DFT results

DD-PBE0 on HSE06 geometries gives Se_Si in silicon-I (charge +1, spin 1/2, about Td symmetry, nucleus: Si with 4 Si at 2.35 to 2.36 Å, 3.86 Å from the atom with the most spin, mean of 12 alike) an atomic spin population (Voronoi partitioning) of 0.006 electrons.